First-principles data

Crystal & Space group & Theory & DOS at E$_{F}$ [per eV per atom] \\
\hline
Hf$_{2}$AlSi & P2$_{1}$/m & r2SCAN & 0.46 \\
Y$_{2}$Co$_{2}$Zn & C2/c & r2SCAN & 0.48 \\
Ti$_{2}$CrCoRh$_{2}$Al$_{2}$ & P-4m2 & r2SCAN & 0.20 \\
Ba$_{2}$CuGa$_{2}$ & C2/m & r2SCAN & 0.59 \\
Sc$_{6}$WSb$_{2}$ & P-62m & r2SCAN & 0.37 \\
FeRh$_{4}$In$_{3}$ & P4/mmm & r2SCAN & 0.32 \\
CrMn$_{5}$Ru$_{2}$ & C2 & r2SCAN & 0.57 \\
Ti$_{2}$Ir & I4/mmm & r2SCAN & 0.38 \\
TaV$_{2}$W$_{2}$ & R-3m & r2SCAN & 1.05 \\
AgAuIn$_{2}$Se$_{4}$ & I-42m & r2SCAN+rVV10 & 0.007 \\
Pd5AuAs2 & Immm & r2SCAN & 0.41 \\
Ni8Al2As & Immm & r2SCAN & 0.57 \\
AgSnSe & P2$_{1}$/c & r2SCAN+rVV10 & 0.16 \\
Y$_{2}$Ir$_{5}$Ga$_{4}$ & Fmmm & r2SCAN & 0.50 \\
La$_{3}$BiNSe & P2$_{1}$/m & r2SCAN+rVV10 & 0.49 \\
ScCrRh$_{2}$ & P4/mmm & r2SCAN & 0.65 \\
WFeAl & I4mm & r2SCAN & 0.43 \\
NiRhCu$_{2}$ & P4mm & r2SCAN & 0.59 \\
Sc$_{8}$RhZn$_{2}$ & C2/m & r2SCAN & 0.64 \\
Ti$_{5}$VMn$_{6}$ & Immm & r2SCAN & 0.83 \\
Ca$_{2}$LaGa$_{3}$ & Cmmm & r2SCAN & 0.42 \\
BaCu$_{5}$Al$_{2}$ & Immm & r2SCAN & 0.48 \\
KRu2O6 & P-31m & r2SCAN & 0.19 \\
MgHfCuIn & P4mm & r2SCAN & 0.58 \\
HfTi$_{2}$V & P4/mmm & r2SCAN & 1.10 \\
Ca$_{2}$Pd$_{4}$AgSb$_{3}$ & P-4m2 & r2SCAN & 0.45 \\
Rh$_{4}$SiSb$_{3}$ & Pm & r2SCAN & 0.34 \\
Hf$_{2}$RhPt$_{9}$ & P4/mmm & r2SCAN & 0.70 \\
La6NiAu2N & P21/c & r2SCAN & 0.79 \\
Sr$_{2}$MgAu$_{4}$Al$_{3}$ & P-4m2 & r2SCAN & 0.54 \\
SrW$_{2}$Si$_{2}$C & P4/mmm & r2SCAN & 0.44 \\
La$_{5}$NbN$_{6}$ & C2/m & r2SCAN & 0.24 \\